Calculated properties

TaZrTi₂O₈ (Cmm2) / r2SCAN / net magnetic moment μ 0.08 μB per atom